crystal; case; functional; remark; result
decomposition of surface-bound N₂ to 2 surface-bound nitrogen atoms on Ir(111) already carrying 13.6 F per nm²; periodic surface cell of 1.03 square nanometres; r²SCAN+rVV10//rev-vdW-DF2; "the same calculation in rev-vdW-DF2 missed its lab check on clean surfaces' barriers; the barrier may be too high, as the path starts above the reactants' lowest state"; "energy barrier for the surface reaction from the adsorbed initial state 4.05 eV; Ea of the reverse step, with the products adsorbed apart as the reference 1.31 eV; ETS relative to the gas-phase reactant 2.77 eV; ΔETS relative to the clean surface (gas-phase reference for both) 0.97 eV"
reaction AlH(N(CH3)2)2* → AlH(N(CH3)2)* + N(CH3)2* on Al/Rh-terminated RhAl(110); -; r²SCAN+rVV10//rev-vdW-DF2; the same calculation in rev-vdW-DF2 missed its lab check; "energy barrier for the surface reaction from the adsorbed initial state 0.83 eV; ETS relative to the gas-phase reactant -2.86 eV"
reaction Mo(CH3C(O)CC(CH3)O)(acac)2* → Mo(acac)2* + CH3C(O)CC(CH3)O* on Mo(110); acac: acetylacetonate; rev-vdW-DF2; this method missed its lab check; energy barrier for the surface reaction from the adsorbed initial state 0.66 eV
SiH₂OC(CH₃)(CHC(CH₃)(O))* → acac* + SiH₂* on Rh(211); acac: acetylacetonate; r²SCAN+rVV10//rev-vdW-DF2; "the same calculation in rev-vdW-DF2 missed its lab check; the barrier may be too low, as DFT didn't follow the whole path; the slab's lower magnetic state isn't used"; energy barrier for the surface reaction from the adsorbed initial state 0.97 eV
the reaction CHOH* → HCO* + H* on Al/Co-terminated CoAl(110); -; optB88-vdW//rev-vdW-DF2; the same calculation in rev-vdW-DF2 missed its lab check; energy barrier for the surface reaction from the adsorbed initial state 0.61 eV
CHC* → C2* + H* on Ru(101̄1); -; rev-vdW-DF2; this method missed its lab check; energy barrier for the surface reaction from the adsorbed initial state 1.44 eV
breakdown of CH₃C already adsorbed on nickel (111) into CH₃* and adsorbed C; -; r²SCAN+rVV10//rev-vdW-DF2; the same calculation in rev-vdW-DF2 missed its lab check; energy barrier for the surface reaction from the adsorbed initial state 1.93 eV
reaction Ni(CH2CHCH2)(Cp)* → Ni(cyclo[CCHCHCHCH])(CH2CHCH2)* + H* on Al/Ni-terminated NiAl(110) precovered with 12.8 Al per nm²; periodic surface cell of 0.94 square nanometres; rev-vdW-DF2; this method missed its lab check on clean surfaces' barriers; "energy barrier for the surface reaction from the adsorbed initial state 1.13 eV; ETS relative to the gas-phase reactant 0.36 eV"
breakdown of CCHCHCCHC already adsorbed on cobalt (0001) into CCHCHC* and CHC*; -; rev-vdW-DF2; "this method missed its lab check; the saddle has no imaginary mode on a rigid slab; the barrier may be too low, as DFT didn't follow the whole path"; energy barrier for the surface reaction from the adsorbed initial state 0.97 eV
SiHF₂* → SiF₂* + H* on W(110); -; optB88-vdW//rev-vdW-DF2; the same calculation in rev-vdW-DF2 missed its lab check; energy barrier for the surface reaction from the adsorbed initial state 0.11 eV
CH₂CH* dissociation to CH₂* + CH* on Mo₃Si(110)-Si; -; RPBE//rev-vdW-DF2; -; energy barrier for the surface reaction from the adsorbed initial state 1.26 eV
Ir(C₂H₅)(CO)₃* dissociation into Ir(CO)₃* and C₂H₅* on the Al/Ir-terminated IrAl(110) surface; -; rev-vdW-DF2; this method missed its lab check; energy barrier for the surface reaction from the adsorbed initial state 1.15 eV